Calculated properties

- gaseous SiHFI2, name: fluorodiiodosilane: r2SCAN-D4//ωB97X-D3(BJ) (remark: this method's mean absolute error is over its lab check's limit) vertical ionization energy 9.45 eV
- adsorbate-free Ir (111) facet, F atom (bonded to C; one of 2 alike) of intact adsorbed CF2, coverage 0.98 × 10¹⁴ cm⁻²: RPBE ΔSCF on r2SCAN+rVV10 geometries (remark: not checked against measurements) core-level F 1s binding-energy shift (relative to F bonded to C in gaseous CF2, after adding the adsorbate-free surface's work function) -4.65 eV
- Pt(MeCp)(CH3)3 adsorbed on Pt(111): r2SCAN+rVV10//rev-vdW-DF2 (remark: the same calculation in rev-vdW-DF2 missed its lab check) adsorption energy (negative if bound) -1.87 eV, formation energy (against Pt(s), CH4(g) and H2(g)) 8.93 eV
- InSb (F-43m), interstitial Cu at the intrinsic stacking fault on (111), charge +1: PBEsol on rescaled r2SCAN geometries (VASP) (remark: not checked against measurements; a relaxation didn't converge; uncertain by about 0.005 eV from the potential step across the fault) segregation energy (on the lowest site in the fault, negative if bound, from the side of the polar fault on which the guest's energy is lower) -0.056 eV
- diamond cubic Si (Fd-3m), Al on Si's site next to Au on Si's site, charge -1, spin 1/2, about Cs symmetry, nucleus: Si with 3 Si at 2.34 to 2.37 Å and 1 Al at 2.43 Å, 4.49 Å from the atom with the most spin, mean of 2 alike: HSE06 net spin on the atom (in its Voronoi cell) 0.024 electrons, net s spin on the atom (in its PAW sphere) 0.002 electrons, net p spin on the atom (in its PAW sphere) 0.011 electrons
- a-In-Zn-O (In:Zn = 5:1) containing an H_i defect, realization no. 2 of the 174-atom cell: DD-PBE0 (remark: a learned potential made the glass; not checked against measurements) transition level below conduction band (+1/-1, between each charge's most stable site, counting only the hydride at -1) -1.13 eV, transition level below conduction band (+1/-1, between each charge's most stable site) -0.78 eV
- M-phase (P21/c) HfO2 (-111) film with 6 layers of metal ions and vacuum on both sides, bare, doped with 1 La for Hf and 1 F for O per 44 Å² cell, dopants in the second cation layer: r2SCAN on r2SCAN+rVV10 geometries (remark: the same calculation in r2SCAN+rVV10 missed its lab check) segregation energy from the film's middle (negative if favorable) -0.156 eV per La
- isolated neutral Zn–Pd diatomic system, head-on impact, CM-frame energies, lowest electronic state obtained: scalar-relativistic r2SCAN (remark: not checked against measurements) distance of closest approach (at 1 eV) 1.825 Å, distance of closest approach (at 3 eV) 1.723 Å, distance of closest approach (at 10 eV) 1.547 Å, distance of closest approach (at 30 eV) 1.339 Å, distance of closest approach (at 100 eV) 1.083 Å, distance of closest approach (at 300 eV) 0.843 Å
- benzotriazole adsorbed on TiN(111), with a full layer of NH in the places of the next N, coverage 1.08 × 10¹⁴ cm⁻², molecular state: r2SCAN+rVV10 (remark: an idealized termination) deformation energy of the surface 0.13 eV, deformation energy of the adsorbate 0.03 eV, interaction energy of the deformed adsorbate and surface -0.82 eV, nonlocal dispersion term of the adsorption energy -0.36 eV
- methylated amorphous SiO2 with 2.8 Si-CH3/nm² and 1.4 OH/nm² (model of SiOCH), bis(cyclopentadienyl)dimethylhafnium adsorbed, supercell area 1.45 nm², p_gas = 10 Pa: transition-state theory on HSE06-D3(BJ)//r2SCAN+rVV10 (remark: not checked against measurements; one patch of a glass that a learned potential made; the slab may have a lower form) log10 of the equilibrium fractional coverage by the intact molecule, ignoring reactions (250 °C) -6.6
- gas-phase reaction Sn(iPr)(NMe2)3 + HF → Sn(iPr)F(NMe2)2 + HNMe2: ωB97M-V//PBE0-D3(BJ) (remark: not checked against measurements) reaction enthalpy at 298 K -70.8 kJ/mol, Gibbs energy of reaction at 298 K and 1 bar -84 kJ/mol, Gibbs energy of reaction at 500 K and 1 bar -94 kJ/mol, Gibbs energy of reaction at 700 K and 1 bar -102 kJ/mol
- InMe3 adsorbed on Ge(100)-(2×1), with one H on each dimer atom, coverage 0.78 × 10¹⁴ cm⁻², molecular state: RPBE-D3//r2SCAN+rVV10 (remark: not checked against measurements; at best metastable, as a reacted form is lower in r2SCAN+rVV10) adsorption energy (negative if bound) -0.45 eV
- reduced-density amorphous InGaZnO4 (ρ = 5.24 g cm⁻³), O atom (bonded to 2 In and 1 Ga; 2.98 Å from the defect) at an O vacancy holding one H (charge +1; as H on metal; the missing O was bonded to 2 Ga and 1 Zn; nearest metals Ga at 1.8 Å, Ga at 2.1 Å, Zn at 2.7 Å, In at 3.6 Å and In at 3.9 Å): r²SCAN (remark: such values missed their lab check; a learned potential made the glass) quadrupole coupling C_Q of ¹⁷O 4.35 MHz, field-gradient asymmetry η 0.86
- CH3CH(CH3)C(CH3)CH3 on Ru/Si-terminated RuSi(110) (CsCl prototype): rev-vdW-DF2 shortest bond from adsorbate C to surface Si 2.01 Å, longest C-C bond length within the adsorbate 1.55 Å
- gaseous Ru(PMe3), name: (trimethylphosphine)ruthenium: PBE0-D3(BJ)//ωB97X-D3(BJ) (remark: the singlet is spin-contaminated, so the true gap is probably about twice this) electronic energy of the singlet relative to the triplet 0.19 eV
- surface obtained from bare rutile TiO2(110) by removing 0.9 O per nm² and incorporating 2 F for every O lost, 1.15 nm² surface cell: r2SCAN+rVV10 (remark: a rebuilt layer, which a real surface needn't reach; sensitive to the slab's thickness) mean Bader charge (added F bonded to 2 Ti) -0.72 e, mean F-Ti bond length (added F bonded to 2 Ti) 1.990 Å
- NiSi (Pnma, #62), Cu substituting for Si (Cu_{Si}): r2SCAN + defect scattering theory (remark: not checked against measurements) residual resistivity in the dilute limit (averaged over directions) 6.19 μΩ cm per at.%, residual resistivity in the dilute limit (along a) 4.69 μΩ cm per at.%, residual resistivity in the dilute limit (along b) 6.38 μΩ cm per at.%, residual resistivity in the dilute limit (along c) 7.51 μΩ cm per at.%
- gallium zinc oxide (amorphous, 2 Ga per 1 Zn), Zn atom (neighbours O at 1.91, 1.95, 1.97 and 2.07 Å; nearest metal Ga at 2.98 Å; 3.6 Å from the defect) at an O vacancy holding one H (charge 0; as H on metal; the missing O was bonded to 2 Ga and 1 Zn; nearest metals Zn at 1.6 Å, Ga at 1.9 Å, Ga at 2.2 Å, Zn at 3.3 Å and Zn at 3.6 Å): r²SCAN (remark: not checked against measurements; a learned potential made the glass; the isotropic part lacks core polarization; this form is never the stable one in HSE06) isotropic ⁶⁷Zn hyperfine coupling -10.0 MHz, principal ⁶⁷Zn hyperfine value (smallest in size) -9.4 MHz, principal ⁶⁷Zn hyperfine value (middle in size) -10.1 MHz, principal ⁶⁷Zn hyperfine value (largest in size) -10.6 MHz
- Pt-for-Mo substitution in a freestanding 2H-phase MoTe2 monolayer: dielectric-dependent range-separated hybrid r2SCAN (remark: such values missed their lab check) transition level above valence band (+1/0) 0.55 eV, transition level below conduction band (+1/0) 1.35 eV, transition level relative to the vacuum level (+1/0) -4.85 eV, transition level above valence band (0/-1) 1.27 eV, transition level below conduction band (0/-1) 0.64 eV, transition level relative to the vacuum level (0/-1) -4.13 eV
- β-Si3N4(0001) with 6.0 NH2 and 6.0 NH per nm², Cl atom (in Cl2H3HfN2; bonded to Hf; accepting an H bond from N; one of 2 alike) of the adsorbed product of the step N-HfCl3* + N2H4 → N-HfCl2(NHNH2)* + HCl (earlier: HfCl4 binds at N-H and loses Cl as HCl), coverage 0.67 per nm²: HSE06 ΔSCF on r2SCAN+rVV10 geometries (remark: not checked against measurements; the product may have lower forms) core-level Cl 2p3/2 binding-energy shift (relative to Cl bonded to Hf in gaseous HfCl4) -4.13 eV
- monoclinic HfO2, vacancy on the Hf sublattice (V_{Hf}), charge +1, spin 1/2, about C1 symmetry, nucleus: Hf with 7 O at 2.04 to 2.22 Å, 2.22 Å from the atom with the most spin: r2SCAN on HSE06 geometries (remark: a lower, rearranged state exists; the state is in doubt; the isotropic part lacks core polarization) isotropic ¹⁷⁷Hf hyperfine coupling a -11.5 MHz, axial ¹⁷⁷Hf hyperfine coupling b (A∥ = a + 2b) -0.67 MHz
- isolated neutral He–Ir diatomic system, head-on impact, CM-frame energies, lowest electronic state obtained: scalar-relativistic r2SCAN (remark: not checked against measurements) distance of closest approach (at 300 eV) 0.4745 Å, distance of closest approach (at 1000 eV) 0.3015 Å, distance of closest approach (at 3000 eV) 0.1848 Å
- CH3CH2I/Ru(0001): detailed balance with unit sticking on rev-vdW-DF2 (remark: this method missed its lab check on binding energies) log10 of the desorption rate constant in s⁻¹ (200 °C) 1.5, log10 of the desorption rate constant in s⁻¹ (300 °C) 4.0, log10 of the desorption rate constant in s⁻¹ (400 °C) 5.7
- Cl⁺ fragment ion production via e⁻ + SO2Cl2 → SO2Cl + Cl⁺ + 2e⁻ in the gas phase: r2SCAN-D4//ωB97X-D3(BJ) (remark: not checked against measurements) thermochemical threshold energy at 0 K 15.52 eV